HSE06 gives HfNiGe in #216 a calculated min. direct gap of 1.70 eV and a calculated band gap including spin-orbit coupling of 0.66 eV.

r2SCANh gives Sc3CrO6 in #148 a calculated min. direct gap of 4.45 eV, a crystallographic density D_x of 4.16 g/cm3 and an energy above the convex hull of competing phases of -8 meV atom⁻¹.

HSE06 gives ordered Sr0.5Ca0.5O2 in #5 a calculated min. direct gap of 5.31 eV.

HSE06+D3 predicts that NaSn2I5 in Pbam has a calculated min. direct gap of 2.34 eV, a calculated band gap including spin-orbit coupling of 2.06 eV, a crystallographic density D_x of 5.22 g/cm3 and an energy above the convex hull of competing phases of 39 meV atom⁻¹.

HSE06 predicts that Cu2HgO4 in Pbcm has a calculated min. direct gap of 1.56 eV.

HSE06 gives WSi2N4 in #194 a calculated min. direct gap of 3.33 eV and a calculated band gap including spin-orbit coupling of 2.94 eV.

As measured, CdSiP2 (I-42d) has a smallest direct gap of 2.65 eV (298 K). HSE06 predicts that cadmium silicon phosphide (CdSiP2) in #33 has a calculated min. direct gap of 2.44 eV.

r2SCAN predicts that MgTiS2 in P63/mmc has a calculated min. direct gap of 0.56 eV.